DFT results

rev-vdW-DF2 run on dimethylamine adsorbed on an adsorbate-free Pd(111) surface, non-dissociative adsorption, θ = 0.95 nm⁻² (remark: the same calculation in r2SCAN+rVV10 missed its lab check) finished: E_ads (negative for stable adsorption) = -1.27 eV
ωB97X-D3(BJ) run on the gas-phase protolysis Zn(CH3)2 + HCl → Zn(CH3)Cl + CH4 finished: entropy of activation at 298 K with respect to the free reactants (singlet channel, 1 bar standard state) = -125.4 J/(mol K), zero-point energy correction to the activation enthalpy from separated reactants (singlet pathway) = 0.4 kJ/mol
r²SCAN on r²SCAN+rVV10 geometries run on β-Si3N4(0001) with 6.0 NH2 and 6.0 NH per nm², adsorbed atomic S, coverage 0.67 per nm² (remark: at best metastable, as a reacted form is lower) finished: adsorption-induced vacuum level shift ΔE_vac (relative to the surface without adsorbate) = 0.88 eV
PBE0-D3(BJ)//ωB97X-D3(BJ) run on gas-phase dissociative ionization e⁻ + GeMeF2 → GeF2⁺ + CH3 + 2 e⁻ (remark: not checked against measurements) finished: minimum energy thermochemically required for the reaction at 0 K = 12.50 eV
r²SCAN + Kubo-Greenwood on PBEsol geometries run on amorphous Ti36W54N10, melt-quenched, atoms at rest (remark: this method missed its lab check on glasses; its elements have begun to separate, so it may depend on the cell's size; a learned potential made the glass) finished: residual electrical resistivity ρ_res = 149 micro-ohm cm
transition-state theory on r²SCAN+rVV10 run on amorphous SiO2 with a methylated surface, used as a model of SiOCH, having 2.8 Si-CH3 and 1.4 OH per square nanometer, reaction Ru(chd)(CO)3 → Ru(chd)(CO)2* + CO (Ru(chd)(CO)3 = tricarbonyl(1,3-cyclohexadiene)ruthenium), supercell area 1.45 nm², p_gas = 10 Pa (remark: this method missed its lab check on sticking probabilities; one patch of a glass that a learned potential made; the slab may have a lower form; with estimated vibrations) finished: log10 of the site-normalized net reaction rate in s⁻¹ at 150 °C, with competing channels neglected = -13.1, log10 of the site-normalized net reaction rate in s⁻¹ at 250 °C, with competing channels neglected = -10.9, log10 of the site-normalized net reaction rate in s⁻¹ at 350 °C, with competing channels neglected = -9.4, log10 of the site-normalized net reaction rate in s⁻¹ at 450 °C, with competing channels neglected = -8.2
RPBE//rev-vdW-DF2 run on Al(CH3)2ClI(ads) → Al(CH3)2I(ads) + Cl(ads) on Al-terminated Al3Ta(110) (remark: an earlier saddle may be higher) finished: activation energy (Ea) relative to the adsorbed reactant state = 0.72 eV
r²SCAN+rVV10 run on wurtzite ZnO with Sc on 4.17% of the cation sites and compensating vacancies on 2.08% of the cation sites, stress-free, one quasi-random Zn45Sc2O48 cell finished: mass density ρ = 5.600 g/cc, effective frequency of polar phonons polarised perpendicular to c = 404 cm^-1, effective frequency of polar phonons polarized along c = 328 cm^-1
LDA run on GaN (wurtzite), Ca content 8.33% and Hf content 8.33% of cation sites, (0001) thin film under 0% biaxial strain, one quasirandom Ga40Ca4Hf4N48 supercell (remark: not checked against measurements) finished: static dielectric tensor component ε11 = ε22 at constant strain (3 ∥ c) = 10.55, κ33 (static, fixed strain) = 12.56
r²SCAN ΔSCF run on amorphous InGaZnO4, Ga atom (neighbours O at 1.85, 1.85, 1.87 and 1.87 Å; nearest metal Ga at 3.03 Å; 3.84 Å from the defect) at interstitial H (charge +1; as a hydroxyl; nearest metals Zn at 2.2 Å, Zn at 2.4 Å, In at 2.5 Å, Ga at 2.7 Å and Ga at 2.8 Å) (remark: not checked against measurements; a learned potential made the glass; without the cell's charged background, about 0.2 eV higher per unit of positive charge) finished: gallium 2p core-level binding energy minus its mean value in the film without defects = 0.31 eV
DD-RSH-CAM run on cristobalite-like GeSe2 [I-42d], interstitial Cu (remark: this charge state isn't settled) finished: nearest-neighbour distance dNN of Cu (neighbour: Se), charge +2 = 2.50 Å, nearest-neighbour distance dNN of Cu (neighbour: Se), charge +1 = 2.50 Å, nearest-neighbour distance dNN of Cu (neighbour: Se), charge -1 = 2.39 Å
RPBE//rev-vdW-DF2 run on the reaction Ir(Cp)* → Ir* + (Cp)* on Al/Ir-terminated IrAl(110) (remark: this method puts whole depositions too far uphill) finished: surface reaction energy ΔE, each adsorbate in its own cell = 1.39 eV